Simulation summary

monoclinic (P21/c) HfO2 with Sr on 3.12% of the cation sites, compensating vacancies on 1.56% of the O sites and uncompensated vacancies on 1.56% of the O sites, stress-free, one quasi-random Hf31SrO62 cell / r2SCAN+rVV10 (remark: not checked against measurements) / mean static relative permittivity at constant strain: 17.5 / ε∞ (mean): 4.70 / smallest principal value of εr^S (static): 14.4 / second-largest principal static permittivity at constant strain: 18.4 / largest principal low-frequency dielectric constant, clamped (fixed strain): 19.6